First-principles data

At the r2SCAN0 level, BiSbS2Te (Cm) (remark: doubtful: it includes the strain energy of another functional's geometry) shows an energy of mixing from Bi2S2Te and Sb2S2Te in the R3m structure of -1.446 meV/atom.